First-principles data

When Ge2 La1 Ni2 Y1 (P-3m1) is calculated with DFT-r2SCAN, the number of electrons in occupied 5d states per La atom is 2.1, the band center ε_5d − E_F of occupied La states is -2.21 eV, the number of electrons in occupied 4f states per La atom is 0.2, the band center ε_4f − E_F of occupied La states is -1.34 eV, the number of electrons in occupied 4d states per Y atom is 2.0 and the band center ε_4d − E_F of occupied Y states is -2.44 eV.
We ran DFT-r2SCAN on Al2 Mg1 Y4 Zn1 (R-3m) and found that its number of electrons in occupied 4d states per Y atom is 2.3, its band center ε_4d − E_F of occupied Y states is -1.65 eV, its number of electrons in occupied 3d states per Zn atom is 9.9, its band center ε_3d − E_F of occupied Zn states is -7.26 eV, its number of electrons in occupied 3p states per Al atom is 2.6 and its band center ε_3p − E_F of occupied Al states is -1.77 eV.
When MgCrSi2O6 (C2/c) is calculated with r²SCAN+U, the number of electrons in occupied 3d states per Cr atom is 4.4, the centre of gravity of the occupied Cr 3d states with respect to the top of the valence band is -1.52 eV, the number of electrons in occupied 3p states per Si atom is 0.9, the centre of gravity of the occupied Si 3p states with respect to the top of the valence band is -7.07 eV, the number of electrons in occupied 2p states per O atom is 5.2 and the centre of gravity of the occupied O 2p states with respect to the top of the valence band is -5.29 eV.
When Fe1 Pt3 Zn1 (C2/c) is calculated with DFT-r2SCAN, the number of electrons in occupied 3d states per Fe atom is 6.4, the band center ε_3d − E_F of occupied Fe states is -3.83 eV, the number of electrons in occupied 5d states per Pt atom is 9.1, the band center ε_5d − E_F of occupied Pt states is -3.42 eV, the number of electrons in occupied 3d states per Zn atom is 10 and the band center ε_3d − E_F of occupied Zn states is -7.35 eV.
We ran r²SCAN+U on MnInF3 (Pm-3m) and found that its number of electrons in occupied 3d states per Mn atom is 5.1, its centre of gravity of the occupied Mn 3d states with respect to the top of the valence band is -1.50 eV, its number of electrons in occupied 5s states per In atom is 1.9, its centre of gravity of the occupied In 5s states with respect to the top of the valence band is -1.41 eV, its number of electrons in occupied 5p states per In atom is 0.5 and its centre of gravity of the occupied In 5p states with respect to the top of the valence band is -4.07 eV.
When HfMnCo4 (F-43m) is calculated with DFT-r2SCAN, the number of electrons in occupied 5d states per Hf atom is 3.3, the band center ε_5d − E_F of occupied Hf states is -2.85 eV, the number of electrons in occupied 3d states per Mn atom is 5.6, the band center ε_3d − E_F of occupied Mn states is -2.78 eV, the number of electrons in occupied 3d states per Co atom is 7.8 and the band center ε_3d − E_F of occupied Co states is -2.72 eV.
When Ru1 Sc6 Zn3 (P21/m) is calculated with DFT-r2SCAN, the number of electrons in occupied 3d states per Sc atom is 2.0, the band center ε_3d − E_F of occupied Sc states is -1.46 eV, the number of electrons in occupied 4d states per Ru atom is 7.5, the band center ε_4d − E_F of occupied Ru states is -2.24 eV, the number of electrons in occupied 3d states per Zn atom is 9.9 and the band center ε_3d − E_F of occupied Zn states is -7.15 eV.
When Ca2 Ga1 Ir4 P3 (P-4m2) is calculated with DFT-r2SCAN, the number of electrons in occupied 5d states per Ir atom is 8.1, the band center ε_5d − E_F of occupied Ir states is -3.50 eV, the number of electrons in occupied 4s states per Ga atom is 1.2, the band center ε_4s − E_F of occupied Ga states is -7.45 eV, the number of electrons in occupied 4p states per Ga atom is 2.2 and the band center ε_4p − E_F of occupied Ga states is -4.24 eV.